[DFT (r2SCAN)] Si in place of an interfacial Sc atom in the Al₃Sc(111)/Ti(0001) coincidence cell, energetically most stable site, one solute per 0.87 nm², matched 1:4 in surface cells, 0° rotated, Ti at -1.6% and -1.6% strain (remark: an idealized interface, with no sites tried inside the Ti): shortest Si–Ti interatomic distance involving the solute = 2.66 Å, shortest Si–Al interatomic distance involving the solute = 2.83 Å, Voronoi volume of the Si solute = 16.0 Å3